According to HISS, the H interstitial near the amorphous HfO2/monolayer WS2 interface (0.4 Å into monolayer WS2 from interface 2, bonded to 1 O in charge state +1 and to 1 Hf in charge state -1) (remark: one site in one model; a metastable level in HSE06; the same calculation in HSE06 missed its lab check) has an Et − EV (0/-1, ML WS2) of 1.38 eV.